Simulation summary

1. ScInTe₃ [Pnma, orthorhombic]: a fit to the RPA's screening (on r²SCAN's bands) inverse screening length 1.16 Å⁻¹
2. ordered In₀.₅Al₀.₅Sb [P4̄m2, tetragonal]: Boltzmann equation in the hybrid HSE06 off-diagonal fraction κOD/κL at room temperature from phonon Boltzmann transport at the HSE06 level 0.15 %, ratio of largest to smallest principal lattice thermal conductivity at room temperature from the phonon Boltzmann equation at the HSE06 level 1.28, min. principal κL (300 K, BTE, HSE06) 15.28 W/(m·K), avg. phonon linewidth/frequency (300 K, BTE, HSE06) 0.49 %, κl,avg (HSE06, T = 300 K) 18.2 W/(m·K)
3. TcFe₅ [P3̄m1, trigonal]: r2SCAN volume 12.2 Å³ per atom
4. CuAgZn₂ [P4/mmm, tetragonal], (1 0 2) slab: r2SCAN electron work function 4.72 eV
5. Cd6SbO8 [Fm-3m]: r2SCAN magnetic moment 0.00 Bohr magnetons per atom
6. Cu2HgSiSe3S [Cm]: r2SCAN (remark: without LO-TO splitting) highest Γ-point phonon frequency 464 cm^-1
7. CaRhAs₂ [Pnma, orthorhombic]: r2SCAN volume 20.3 Å³ per atom
8. marcasite-type RuAs2 [Pnnm]: HSE06 calculated direct gap Eg^dir 1.55 eV
9. SrRhBi [P2₁/c, monoclinic], (2 0 1̄) slab: r2SCAN electron work function 3.18 eV
10. BaZn₂Sb₂ [Pnma, orthorhombic], (0 1 0) slab: PBEsol specific surface energy 0.53 J/m²
11. BaHgSn2 [Cmcm]: r²SCAN+rVV10 volume 31.2 Å³ per atom
12. MgZn₂P₂ [P3̄m1, trigonal]: r²SCAN+rVV10 theoretical density 4.22 g/cm^3, formation energy ΔEcp relative to the most competing phases -35 meV atom⁻¹, atomization energy per atom 2.94 eV/atom